Calculated properties

- IrCo3Te8 (C2/m), sheet, 2 layers: MS-PBEl electron work function 4.82 eV
- GeSb2Te4 (GST124) (R3m), Li at the Ge position, 1 in 4: optB88-vdW substitution energy E_sub -0.90 eV